{"formula": "Sc2Zn5Ga", "sg": "Cmcm", "xc": "r2SCAN", "mean Bader atomic volume of scandium [Å3]": 12.4, "mean Bader atomic volume of zinc [Å3]": 17.1, "mean Bader atomic volume of gallium [Å3]": 23.9}
{"formula": "Ca2Au3Zn4Ga", "sg": "#115", "xc": "r2SCAN", "Au 5d electron count per atom (filled states)": 9.8, "centre of gravity of the occupied Au 5d states with respect to the Fermi energy [eV]": -5.01, "Zn 3d electron count per atom (filled states)": 10, "centre of gravity of the occupied Zn 3d states with respect to the Fermi energy [eV]": -7.58, "Ga 4s electron count per atom (filled states)": 1.6, "centre of gravity of the occupied Ga 4s states with respect to the Fermi energy [eV]": -6.22}
{"formula": "Sr3LaMn4O12", "sg": "#229", "xc": "r²SCAN+U", "Mn–O nearest-neighbor distance [Å]": 1.92, "La–O nearest-neighbor distance [Å]": 2.67, "Sr–O nearest-neighbor distance [Å]": 2.71}
{"formula": "Mn2Si", "sg": "I4/mmm", "xc": "r2SCAN", "remark": "metallic, and in good metals electrons carry most of the heat", "bulk modulus divided by modulus of rigidity": 1.32, "speed of longitudinal sound waves [km s⁻¹]": 6.12, "shear sound velocity [km s⁻¹]": 3.76, "average sound velocity [km s⁻¹]": 4.15, "θ_D [K]": 540, "minimum lattice contribution to the thermal conductivity [W/m·K]": 1.4}
{"formula": "LaMnNiP2", "sg": "#119", "xc": "r2SCAN", "Mn–P nearest-neighbor distance [Å]": 2.32, "Ni–P nearest-neighbor distance [Å]": 2.32, "La–P nearest-neighbor distance [Å]": 3.17}
{"formula": "GeTaSe4", "sg": "#12", "xc": "r²SCAN+rVV10", "electronic DOS at the Fermi energy [per eV per atom]": 0.34}
{"formula": "VNi3Pt6", "sg": "P21/m", "xc": "r2SCAN", "V 3d electron count per atom (filled states)": 3.8, "centre of gravity of the occupied V 3d states with respect to the Fermi energy [eV]": -2.45, "Ni 3d electron count per atom (filled states)": 8.7, "centre of gravity of the occupied Ni 3d states with respect to the Fermi energy [eV]": -2.12, "Pt 5d electron count per atom (filled states)": 9.0, "centre of gravity of the occupied Pt 5d states with respect to the Fermi energy [eV]": -3.83}
{"formula": "Ba2Pd6GaAs", "sg": "#166", "xc": "r2SCAN", "ε_1 at 633 nm": 3.4, "Im(ε) at 633 nm": 16}
{"formula": "MnPt6Ga", "sg": "#123", "xc": "r2SCAN", "total magnetic moment per atom [Bohr magnetons per atom]": 0.60}
{"formula": "MnFe6Ga", "sg": "#187", "xc": "r2SCAN", "ε_1 at 633 nm": 4.5, "Im(ε) at 633 nm": 33}
{"formula": "CuZnP", "sg": "C2", "xc": "r2SCAN", "Cu 3d electron count per atom (filled states)": 9.8, "centre of gravity of the occupied Cu 3d states with respect to the Fermi energy [eV]": -3.46, "Zn 3d electron count per atom (filled states)": 10, "centre of gravity of the occupied Zn 3d states with respect to the Fermi energy [eV]": -8.13, "P 3p electron count per atom (filled states)": 4.6, "centre of gravity of the occupied P 3p states with respect to the Fermi energy [eV]": -4.33}
{"formula": "MnNi4In", "sg": "#216", "xc": "r2SCAN", "In 5p electron count per atom (filled states)": 2.6, "centre of gravity of the occupied In 5p states with respect to the Fermi energy [eV]": -4.18}
{"formula": "Ta2PtSe6", "sg": "#12", "xc": "r²SCAN+rVV10", "ħω_p [eV]": 2.07, "rms band velocity at the Fermi level [×10⁵ m/s]": 5.01, "product of electrical resistivity ρ and carrier mean free path λ [×10⁻¹⁶ Ω m²]": 60.8, "smallest principal plasma frequency [eV]": 0.31, "ω_p,max [eV]": 3.46, "product of bulk resistivity and mean free path (ρ_0λ) along the optimal axis [×10⁻¹⁶ Ω m²]": 22.4}
{"formula": "C16H14Ag2CuN6", "sg": "C2/c", "xc": "r²SCAN+rVV10", "C–H nearest-neighbor distance [Å]": 1.08, "C–N nearest-neighbor distance [Å]": 1.16, "C–C nearest-neighbor distance [Å]": 1.38, "Cu–N nearest-neighbor distance [Å]": 1.95, "Ag–C nearest-neighbor distance [Å]": 2.03}
{"formula": "SrLa3Al8", "sg": "#160", "xc": "r2SCAN", "ħω_p [eV]": 3.30, "rms band velocity at the Fermi level [×10⁵ m/s]": 3.80, "product of electrical resistivity ρ and carrier mean free path λ [×10⁻¹⁶ Ω m²]": 18.4, "smallest principal plasma frequency [eV]": 3.18, "ω_p,max [eV]": 3.36, "product of bulk resistivity and mean free path (ρ_0λ) along the optimal axis [×10⁻¹⁶ Ω m²]": 17.4}
{"formula": "Sr5Ag2F12", "sg": "#12", "xc": "r2SCAN", "electron effective mass [mₑ]": 0.72}
{"formula": "Li2MgBr4", "sg": "#65", "xc": "r2SCAN", "electron effective mass [mₑ]": 0.34}
{"formula": "C12H10N2O7S2Zn2", "sg": "#2", "xc": "r²SCAN+rVV10", "hole effective mass at 25° from the normal to the bc plane [mₑ]": 9.3, "hole effective mass along a direction 9° from [11−1] [mₑ]": 14}
{"formula": "ordered BiTeBr0.5Cl0.5", "sg": "#156", "xc": "r²SCAN shifted to the HSE06 gap with spin–orbit coupling", "calculated absorption onset energy minus bandgap [eV]": 0.08, "photon energy at which the direct absorption coefficient reaches 10 μm⁻¹ [eV]": 1.58, "linear absorption coefficient (direct transitions, 589 nm) [per μm]": 19, "ideal solar cell efficiency for a 0.5 μm thick absorber with direct absorption only [%]": 24.1}
{"formula": "LaRu2Al10", "sg": "Cmcm", "case": "99Ru Mössbauer spectrum", "xc": "r2SCAN", "Ru isomer shift relative to Ru metal [mm/s]": -0.35, "nuclear quadrupole coupling constant of ruthenium [mm/s]": 0.21, "V_zz(Ru) [×10²¹ V/m²]": 2.75, "η_Q(Ru)": 0.48}
{"formula": "FrKH2", "sg": "R-3m", "xc": "r²SCAN+rVV10", "K–H nearest-neighbor distance [Å]": 2.88, "Fr–H nearest-neighbor distance [Å]": 3.16}
{"formula": "Nb6RhPd", "sg": "Pm-3", "xc": "r2SCAN", "Nb 4d electron count per atom (filled states)": 4.2, "centre of gravity of the occupied Nb 4d states with respect to the Fermi energy [eV]": -2.21, "Rh 4d electron count per atom (filled states)": 8.1, "centre of gravity of the occupied Rh 4d states with respect to the Fermi energy [eV]": -3.24, "Pd 4d electron count per atom (filled states)": 9.0, "centre of gravity of the occupied Pd 4d states with respect to the Fermi energy [eV]": -4.05}
{"formula": "ThAl2", "sg": "#227", "xc": "r2SCAN", "elastic constant C11 [GPa]": 187, "elastic constant C12 [GPa]": 34.9, "elastic constant C44 [GPa]": 48.6}
{"formula": "Ac2Zn6Si3", "sg": "#189", "xc": "r2SCAN", "intensity reflection coefficient at 450 nm [%]": 60, "intensity reflection coefficient at 550 nm [%]": 59, "intensity reflection coefficient at 633 nm [%]": 57, "intensity reflection coefficient at 650 nm [%]": 56}
{"formula": "La4HfAs5", "sg": "#79", "xc": "r²SCAN+rVV10", "V_zz(La) [×10²¹ V/m²]": 4.21, "η_Q(La)": 0.26, "modulus of the lanthanum nuclear quadrupole coupling e²Qq/h [MHz]": 21.0, "max. NQR freq. (La) [MHz]": 4.46, "V_zz(Hf) [×10²¹ V/m²]": 20.1, "η_Q(Hf)": 0.00}
{"formula": "KPaOS2", "sg": "#123", "xc": "r2SCAN", "modulus of the sulfur nuclear quadrupole coupling e²Qq/h [MHz]": 4.22, "max. NQR freq. (S) [MHz]": 2.14}
{"formula": "Y2Fe12P7", "sg": "#174", "xc": "r2SCAN", "N_4d(E_F) of Y in states/(eV·Y atom)": 0.25, "N_3d(E_F) of Fe in states/(eV·Fe atom)": 0.61, "N_3p(E_F) of P in states/(eV·P atom)": 0.088}
{"formula": "Hf2VPd", "sg": "P4/mmm", "xc": "r2SCAN", "ħω_p [eV]": 2.71, "rms band velocity at the Fermi level [×10⁵ m/s]": 2.46, "product of electrical resistivity ρ and carrier mean free path λ [×10⁻¹⁶ Ω m²]": 18.6, "smallest principal plasma frequency [eV]": 2.49, "ω_p,max [eV]": 2.81, "product of bulk resistivity and mean free path (ρ_0λ) along the optimal axis [×10⁻¹⁶ Ω m²]": 16.9}
{"formula": "Fe4Co3", "sg": "#160", "xc": "r2SCAN", "reflectance dip wavelength [nm]": 420, "dip reflectivity R_dip [%]": 50}
{"formula": "Y3Pd4Zn2", "sg": "#12", "xc": "r2SCAN", "formation energy per atom [eV/atom]": -0.78}
{"formula": "Ti5NbZn4", "sg": "#123", "xc": "r2SCAN", "formation energy per atom [eV/atom]": -0.17}
{"formula": "C12H4Br4O2", "sg": "#14", "xc": "r²SCAN+rVV10", "formation energy per atom [eV/atom]": 0.00}